[rev-vdW-DF2 on r2SCAN+rVV10 geometries] amorphous SiO2 of ordinary density, built by bond switching, reaction Si-O + H2 → Si-H + H-O of one molecule with one Si-O bond, at one 1.64 Å bond picked for a low product, with the attacked Si bonded to 4 O, and the leaving O to 2 Si at an angle of 143° to the bond (remark: barely checked against measurements; the glass is a bond-switching model; probably about 0.2 eV too low, to judge by coupled cluster on molecules): relative TS energy ΔETS (w.r.t. the gas-phase reactant and guest-free glass) = 2.07 eV, reaction barrier measured from the molecule's most stable state beside the bond = 2.20 eV
[r2SCAN molecular dynamics] amorphous HfO2 with 6.7 OH per nm², then modified (OH replaced by F: 5.0 per nm²), recoil ejection of HfF from the surface, kick along the outward normal to the group HfF as a whole, which has 3 Hf-O and 2 Hf-F bonds to the surface and whose Hf lies 1.91 Å below the highest atom, 1.19 nm² cell at 0 K, one trajectory after a recoil of 17.33 eV, the departing fragment being the kicked atoms with any ligands that hung on them, less any that have broken away (remark: a learned potential made the glass): rise of the departing fragment at 170.8 fs = 3.51 Å, rise of the departing fragment at 218.8 fs = 4.01 Å
[r2SCAN+rVV10] monoclinic-phase ZrO2(-111) after hydroxylation, with 2.3 nm⁻² terminal OH, 2.3 nm⁻² bridging OH and 2.3 nm⁻² H2O, etch step HBr(g) → Br (on 1 Zr) + H (on 1 O) (HBr splitting its H-Br bond, starting over Zr and O), simulation cell of 1.33 nm² (remark: charges from the smooth valence density): Bader charge QB (reacting Zr, TS) = 2.66 e, Bader charge QB (reacting O, TS) = -1.35 e, Bader charge QB (reacting Br, TS) = -0.15 e, Bader charge QB (reacting H, TS) = 0.17 e
[rev-vdW-DF2] a-Al2O3 (7.2 OH/nm²), band of the bend of OH bonded to Al (mixed with the Al-O stretch of OH bonded to Al; motion of the slab's own bonds; the higher in wavenumber of 2 such; one mode per cell) at the reacting site before the step O-H* + HfCl4 → O-HfCl3* + HCl, in-plane cell area of 1.1 nm² (remark: not checked against measurements; one small patch, and a learned potential made the glass; other bonds also changed, which the equation doesn't show): infrared intensity per cell for polarization perpendicular to the surface = 9.3 km/mol
[DD-r2SCAN] diamond cubic Si in Fd-3m, Pt on Si's site next to interstitial O, net spin 1 μB at charge +1 and 0 μB at charge 0 (remark: such values missed their lab check): emission FWHM at 0 K for electron capture in charge state +1 = 0.12 eV
[r2SCAN on HSE06 geometries] wurtzite gallium mononitride in No. 186, nearest-neighbor Ca_Ga–Ge_Ga pair, charge +1, spin 1/2, about C1 symmetry, nucleus: N with 3 Ga at 1.96 to 1.98 Å and 1 Ca at 2.25 Å, with the most spin (remark: in a test radical the isotropic part was over 25% off the all-electron value): a_iso(¹⁴N) = 44.0 MHz, ¹⁴N dipolar HFCC A_dip (A∥ = A_iso + 2A_dip) = 30.9 MHz
[r2SCAN+rVV10//rev-vdW-DF2] CH2CCHCHCHCCH(ads) on Rh(100) (remark: the same calculation in rev-vdW-DF2 missed its lab check on binding energies): Gibbs free energy change on adsorption (harmonic) at 200 °C and 10 Pa = -5.69 eV, Gibbs free energy change on adsorption (harmonic) at 300 °C and 10 Pa = -5.33 eV, Gibbs free energy change on adsorption (harmonic) at 400 °C and 10 Pa = -4.98 eV
[DFT (r2SCAN)] 2H-aluminium nitride, Tc_Al defect, spin state with total moment 5 μB for defect charge -1 and 4 μB for defect charge -2 (remark: this method missed its lab check): (1−/2−) CTL above the VBM = 4.57 eV, (1−/2−) CTL below the CBM = 0.33 eV
[rev-vdW-DF2//r2SCAN+rVV10] clean Ge(001)-2×1, reaction SnH4(g) → SnH3* + H* (dissociative adsorption) at the two atoms of one dimer (bare Ge and bare Ge), 2.56 nm² cell (remark: not checked against measurements): binding energy before reaction (negative if bound) = -0.41 eV, energy of the product relative to the separated reactants = -1.54 eV
[rev-vdW-DF2] F migration toward the interior of molybdenum at its stepped (321) surface, 10.8 at./nm² of adsorbed F (6 per simulation cell), weakest-bound atom migrating from the shallower (≤ 2.15 Å) to the deeper (2.15–4.3 Å) subsurface region, most stable site in each, others as surface spectators (remark: not checked against measurements): zero-point-exclusive overall barrier height = 0.78 eV, zero-point energy (ZPE) contribution to the activation barrier = -0.01 eV, rate prefactor ν at 300 °C = 5.4e+12 s⁻¹
[PBE0-D3(BJ) on r2SCAN+rVV10 geometries] amorphous phase of Al2SiO5, reaction Al-O + HCl → Al-Cl + H-O of one molecule with one Al-O bond, via the lowest-energy TS located among the bonds studied (remark: barely checked against measurements; a learned potential made the glass; probably about 0.2 eV too low, to judge by coupled cluster on molecules; the search is unsure in glasses with a metal; the molecule may have easier ways to react): reaction barrier measured from the molecule's most stable state beside the bond = 0.34 eV
[DFT (r2SCAN)] 4H-carborundum, nearest-neighbor C_Si–Ge_Si pair, 4H, Q = 0, Si–C bonds of 1.89–1.90 Å (4 bonds) at one Si site and 1.88–1.89 Å (4 bonds) at the other (remark: such values missed their lab check): initial-state C 1s core-level binding energy shift relative to the pristine crystal for an atom 1.0 Å from the defect center = 0.97 eV, initial-state C 1s core-level binding energy shift relative to the pristine crystal for an atom 1.5 Å from the defect center = 3.59 eV, initial-state C 1s core-level binding energy shift relative to the pristine crystal for an atom 2.2 Å from the defect center = 0.00 eV, C 1s ΔBE (initial state, defective minus perfect crystal, 2-atom average at 2.3 Å from the defect center) = 0.81 eV, Si 2p ΔBE (initial state, defective minus perfect crystal, 2-atom average at 2.6 Å from the defect center) = -0.03 eV, initial-state ΔEB(C 1s) w.r.t. perfect crystal (avg. of 2 atoms at r = 3.1 Å from defect center, lower-valued of 2 site types at this r) = 0.12 eV
[hybrid DFT (HSE06)] zincite (zinc monoxide), nearest-neighbor Ag_Zn–Si_Zn pair, charge +2, spin 1/2, about C1 symmetry, nucleus: O with 3 Zn at 1.95 to 1.98 Å and 1 Ag at 2.06 Å, 2.06 Å from the atom with the most spin: oxygen-17 hyperfine interaction tensor eigenvalue closest to zero = 4.53 MHz, ¹⁷O HFC principal value Aii (second largest in magnitude) = 4.75 MHz, principal component of A(¹⁷O) with the largest absolute value = -72.6 MHz, core-polarisation term of the isotropic ¹⁷O HFCC = 22.0 MHz
[LAK on r2SCAN geometries] a-GaZnO (Ga:Zn = 1:1), O atom (bonded to 1 Ga and 2 Zn; 3.72 Å from the defect) at interstitial H (charge +1; as a hydroxyl; nearest metals Zn at 2.3 Å, Ga at 2.3 Å, Zn at 2.4 Å, Ga at 2.6 Å and Ga at 2.6 Å) (remark: such values missed their lab check; a learned potential made the glass): ¹⁷O NMR quadrupolar coupling parameter C_Q = 5.00 MHz
[PBEsol ΔSCF on r2SCAN+rVV10 geometries] bare β-Si3N4(0001), C atom (bonded to 2 C and F) of intact adsorbed hexafluorobutadiene, coverage 0.67 per nm² (remark: its lab check passed, but had no case like this; the surface is metastable, as it has a lower form; at best metastable, as a reacted form is lower; less sure, as electrons probably drifted into a level that the hole pulls down): BE(C 1s) relative to E_vac of the surface prior to adsorption (single-line experimental calibration) = 293.44 eV
[DFT (r2SCAN)] tantalum(III) nitride (TaN) in No. 187, Mg_Ta defect, chemical potentials bounded by the elemental phases or spontaneous vacancy formation, competing compounds not considered (remark: not checked against measurements): heat of solution of bulk magnesium at the Ta-rich limit = 2.48 eV, heat of solution of bulk magnesium at the N-rich limit = -0.18 eV
[HSE06 on r2SCAN geometries] amorphous In-Ga oxide (In:Ga = 3:1), In atom (bonded to 5 O; 2.44 Å from the defect) at an O vacancy (charge +2; the missing O was bonded to 3 In; nearest metals In at 2.2 Å, In at 2.3 Å, In at 2.4 Å, Ga at 3.6 Å and Ga at 3.8 Å) (remark: such values missed their lab check, which had only other elements; a learned potential made the glass; includes a lasting rearrangement of the glass): C_Q(¹¹⁵In) = 302 MHz
[r2SCAN+rVV10 + harmonic transition-state theory on rescaled rev-vdW-DF2 geometries and vibrations] inward diffusion of C at the Al/Ru-terminated RuAl(110) surface, 1.3 C atoms/nm², from its most stable site on the surface to that up to 2.15 Å deep (remark: not checked against measurements; the slab may have a lower magnetic state): log10 k (k in s⁻¹) at 200 °C = -2.0, log10 k (k in s⁻¹) at 300 °C = 0.5, log10 k (k in s⁻¹) at 400 °C = 2.3
[DFT (r2SCAN)] In on Ta's site in amorphous Ta39Al14N47, mean over sites (remark: a learned potential made the glass): Bader effective charge of In, positive for electron loss = 0.71 e, volume assigned to indium by Bader partitioning of the charge density = 16.6 Å³, local magnetic moment of In = 0 Bohr magnetons, nearest-neighbor distance of In = 2.27 Å